DFT results

* polar orthorhombic HfO2, migration of the La interstitial, q = +3: HSE06 (remark: In r2SCAN a form with the displaced host atom further from the guest, or the host further rearranged, lies up to 0.3 eV below the lowest compact form; The r2SCAN search in 96 sites also met a path whose top is at only about 2.9 eV; r2SCAN's value in the smaller cell, where this and the later corrections are taken, differs from the larger cell's by 0.22 eV; this method missed its lab check) migration barrier (along [0 0 1]) 3.33 eV
* Zr2La2O7 pyrochlore, v_O center, at (0.42, 0.12, 0.12), Wyckoff 48f, defect E_form minimized over allowed chemical potentials: r2SCAN with HSE06 band edges (remark: further charges may be stable) formation energy with Fermi level at valence band top (charge +2) -7.23 eV, formation energy with Fermi level at valence band top (charge +1) -3.54 eV, formation energy with Fermi level at valence band top (charge 0) 0.74 eV, formation energy with Fermi level at valence band top (charge -1) 5.27 eV